Computed values

Crystal, Case, Functional, Remark, Result
W(110) (clean surface), "reaction HfCp(NMe2)3 → C11H22HfN3* + H* (by C-H scission; HfCp(NMe2)3 = (cyclopentadienyl)tris(dimethylamido)hafnium) at a full inhibitor layer of N,N-dimethylaniline (bound by PhNMe2 → C8H10N* + ½ H2; 2.0 per nm²), less one molecule per cell,, 1.48 nm² supercell", r2SCAN+rVV10, -, C–H distance of the forming or breaking bond in the activated complex 1.51 Å; H–W distance of the forming or breaking bond in the activated complex 1.83 Å; C–W distance of the forming or breaking bond in the activated complex 2.20 Å
Ru(0001) (clean surface), "reaction Ru(EtCp)(NC4H4) → C11H12NRu* + H* (by C-H scission; Ru(EtCp)(NC4H4) = (ethylcyclopentadienyl)(pyrrolyl)ruthenium) at a full inhibitor layer of bis(dimethylamino)dimethylsilane (bound by SiMe2(NMe2)2 → SiC6H17N2* + ½ H2; 1.9 per nm²), 1.57 nm² supercell", r2SCAN+rVV10, an unconfirmed saddle, C–H distance of the forming or breaking bond in the activated complex 1.49 Å; H–Ru distance of the forming or breaking bond in the activated complex 1.64 Å; C–Ru distance of the forming or breaking bond in the activated complex 2.05 Å